Computed values

According to PBEsol, tetragonal Li$_2$Fe$_2$PAs (P4mm) has a density of states within about 0.2 eV of the Fermi level of 0.568 states/eV per atom.

At the revTPSS level, trigonal Bi$_2$SbS$_3$ (P$\bar{3}$m1) (same cell size and shape as Bi$_2$SbSe$_3$) shows a density of states within about 0.2 eV of the Fermi level of 0.605 states/eV per atom.